Within rev-vdW-DF2, the reaction CH2NC(CH3)NC* + O* → CHNC(CH3)NC* + OH* on Ru(10-15) (remark: this method missed its lab check) is found to have an activation energy E$_{a}$ (reference: reactants adsorbed separately) of 1.69 eV.
the reaction MoCp(CO)2(NO)* + H* → Mo(CO)2(NO)* + CpH* on Mo(110) precovered with 11.4 H per nm² (1.75 nm² cell) was studied in optB88-vdW//rev-vdW-DF2 (remark: the same calculation in rev-vdW-DF2 missed its lab check on clean surfaces' barriers; an adsorbed state may be short-lived; only an estimate, as no saddle converged), where its activation energy E$_{a}$ (reference: reactants adsorbed separately) equals 5.02 eV.
the reaction of adsorbed EtCp with adsorbed O to form cyclo[C(CHCH$_{3}$)CHCHCHCH]* and OH* on the Rh(111) surface was studied in r²SCAN+rVV10//rev-vdW-DF2 (remark: the same calculation in rev-vdW-DF2 missed its lab check; the barrier may be too low, as DFT didn't follow the whole path; the slab's lower magnetic state isn't used), where its activation energy E$_{a}$ (reference: reactants adsorbed separately) equals 1.16 eV.